{"compound": "InAgSe2", "space_group": "P-421m", "method": "PET-OMat-S+D3(BJ) (machine-learned potential)", "K0 [GPa]": 52, "measured": "InAgSe2 (chalcopyrite, I-42d): bulk modulus = 42 GPa"}
{"compound": "Au2ScInS4", "space_group": "P2221", "method": "PBEsol", "formation energy per atom [eV atom⁻¹]": -0.63}
{"compound": "MgCd2HgTe4", "space_group": "P3m1, no. 156", "system": "P3m1 atomic arrangement with 20% mixed pairs", "method": "LDA", "computed bandgap energy [eV]": 0.60}
{"compound": "Tl2WBr6", "space_group": "Fm-3m, no. 225", "system": "-3% isotropic strain within the (111) plane", "method": "HSE06", "remark": "doubtful: the cells may be in different spin or electronic states, so their differences needn't come from the stated change", "V/N [Å³ per atom]": 30.7}
{"compound": "BaPtHgGa2", "space_group": "I-4m2, no. 119", "method": "BLYP", "density of electronic states g(E) within roughly 0.2 eV on either side of the Fermi level [states/eV per atom]": 0.449}
{"compound": "WInO4", "space_group": "P-3m1", "method": "PET-OMat-S (machine-learned potential)", "C44 [GPa]": 8.52, "polycrystalline Poisson's ratio ν (Hill average)": 0.303, "aggregate compressional wave velocity VP [km s⁻¹]": 3.047, "S-wave velocity of the polycrystalline material [km s⁻¹]": 1.619, "Debye temperature ΘD from the average sound velocity [K]": 200.5}
{"compound": "C18H4Cl4As4S4", "space_group": "P-1, no. 2", "method": "rVV10", "computed bandgap energy [eV]": 0.78}
{"compound": "Ti4MoGeSi2", "space_group": "Cmmm", "method": "HSE06", "computed bandgap energy [eV]": 0.00}